Simulation summary

When InAlP2, P-4m2 phase, with 3.12% of P replaced by O (6.8 × 10^20 cm^-3) (ordered alloy, periodically repeated neutral dopants, lattice constants fixed at the undoped r2SCAN values, no SOC) is calculated with TASK on r²SCAN geometries (remark: not checked against measurements), the share of the conduction band edge on O is 0.7 % and the spin splitting of the conduction band edge (minority minus majority) is 0.027 eV.